Simulation summary

## 21R-SiC (R3m), +0.75% uniaxial strain along [0001]
GGA-PBE results
hole mass (harmonic mean over directions): 0.694 m_e
energy relative to the unstrained cell: 0.937 meV/atom
uniaxial stress, positive in tension: 3.876 GPa
experiment: unstrained SiC (4H, P63mc): hole mass 1 m_e (density-of-states)

## WSSe (P6̄m2)
LDA+SOC results
remark: doubtful
hole mass (harmonic mean over directions): 0.552 m_e

## GaB3N3P (Pmm2), at 8 GPa
rev-vdW-DF2 results
hole mass (harmonic mean over directions): 0.591 m_e

## PdZnP₄ (Pc), uniaxially strained by -2% along [001]
GGA-PBE results
hole mass (harmonic mean over directions): 0.571 m_e

## wurtzite gallium(III) arsenide (P6₃mc)
r²SCAN results
hole mass (harmonic mean over directions): 0.138 m_e
shear modulus (Hill average): 46.63 GPa
Young's modulus (Hill average): 115.3 GPa
elastic constant C11: 140.4 GPa
elastic constant C12: 46.04 GPa
experiment: GaAs (F-43m): hole mass 0.5 m_e (averaged), shear modulus 46.6 GPa, Young's modulus 117 GPa

## hexagonal diamond (carbon), at p = 2 GPa
PBEsol+D3 results
hole mass (harmonic mean over directions): 0.454 m_e
experiment: C (diamond, Fd-3m): hole mass 1.1 m_e (single crystal, effective mass from Hall data, natural p-type, Hall measurements)

## Ba3Sn2TiO9 (P4/mmm), -1.6% biaxial strain in the (100) plane
GGA-PBEsol results
remark: doubtful
hole mass (harmonic mean over directions): 1.150 m_e

## silicon dioxide (SiO₂) (P1), (001) biaxial strain, ε = -2%
LDA results
remark: doubtful
hole mass (harmonic mean over directions): 5.721 m_e

## ordered Ga₀.₅Al₀.₅N (Cm), (010) biaxial strain, ε = -1%
GGA-PBE results
hole mass (harmonic mean over directions): 0.539 m_e
energy relative to the unstrained cell: 2.741 meV/atom
mean in-plane stress, positive in tension: -3.838 GPa

## ordered Hf₀.₇₅Ti₀.₂₅O₂ (Pmm2)
r²SCAN results
hole mass (harmonic mean over directions): 1.557 m_e

## Rb2SbNbO6 (Fm-3m)
rSCAN results
remark: doubtful
hole mass (harmonic mean over directions): 1.366 m_e

## Sc₂In₃AlN₆ (Pm), uniaxially strained by +1% along [100]
r²SCAN results
remark: doubtful
hole mass (harmonic mean over directions): 0.766 m_e

## BaSrHfZrO₆ (P2/m), at p = 8 GPa
GGA-PBE results
hole mass (harmonic mean over directions): 1.262 m_e

## Li3PS4 (I-42m), +0.75% biaxial strain in the (110) plane
GGA-PBE results
remark: doubtful
hole mass (harmonic mean over directions): 1.504 m_e

## OsSbSe (P2₁/c), (001) biaxial strain, ε = +0.8%
GGA-PBEsol results
remark: doubtful
hole mass (harmonic mean over directions): 0.807 m_e

## Zn3SeTe2 (P63mc)
GGA-PBE results
hole mass (harmonic mean over directions): 0.198 m_e
shear modulus (Hill average): 23.00 GPa
Young's modulus (Hill average): 59.29 GPa
elastic constant C11: 79.24 GPa
elastic constant C12: 33.75 GPa

## ordered SnS₁.₇₅Se₀.₂₅ (Pm)
LDA results
hole mass (harmonic mean over directions): 0.631 m_e

## BaSr₂Sb₂ (Cmc2₁)
PBE+D3 results
remark: doubtful: it relaxed to a cell whose proportions differ from the given one's by over 8%
hole mass (harmonic mean over directions): 0.357 m_e

## Pb₆ZnS₇ (R3̄m)
r²SCAN results
hole mass (harmonic mean over directions): 0.150 m_e

## Li₆NbAsO₈ (P2)
GGA-PBEsol results
remark: doubtful
hole mass (harmonic mean over directions): 1.843 m_e

## CaZnO₂ (R3m)
GGA-PBEsol results
hole mass (harmonic mean over directions): 1.446 m_e
shear modulus (Hill average): 16.03 GPa
Young's modulus (Hill average): 45.64 GPa
elastic constant C11: 139.5 GPa
elastic constant C12: 80.08 GPa

## ordered HfS₁.₂Se₀.₈ (Cm)
r²SCAN results
hole mass (harmonic mean over directions): 0.566 m_e

## SnGe₂Si₃N₈ (Pm)
GGA-PBEsol results
remark: doubtful
hole mass (harmonic mean over directions): 2.005 m_e

## BiInS2Te (Imm2), at 4 GPa
LDA results
remark: doubtful
hole mass (harmonic mean over directions): 0.610 m_e

## ordered GaSe₀.₂₅S₀.₇₅ (P3m1), (0001) biaxial strain, ε = +1.5%
r2SCAN+D3(BJ) results
hole mass (harmonic mean over directions): 0.412 m_e
energy relative to the unstrained cell: 3.994 meV/atom
mean in-plane stress, positive in tension: 2.030 GPa

## Zr₂GeSiO₈ (Cmm2)
GGA-PBE results
hole mass (harmonic mean over directions): 2.166 m_e

## ScAlN2 (C2/m)
GGA-PBEsol results
hole mass (harmonic mean over directions): 0.411 m_e

## B₄PN₃ (P4̄3m)
r²SCAN results
hole mass (harmonic mean over directions): 0.404 m_e

## β-Ga2Se3 (Cc)
LDA results
hole mass (harmonic mean over directions): 0.275 m_e

## ZnPdO2 (Pmna), +2% biaxial strain in the (010) plane
GGA-PBE results
hole mass (harmonic mean over directions): 1.222 m_e
energy relative to the unstrained cell: 5.122 meV/atom
mean in-plane stress, positive in tension: 3.253 GPa

## MgZnW2O8 (P2)
LDA results
hole mass (harmonic mean over directions): 2.333 m_e

## Cd₅MgS₅Se (P3m1), at p = 0.5 GPa
GGA-PBE results
hole mass (harmonic mean over directions): 0.442 m_e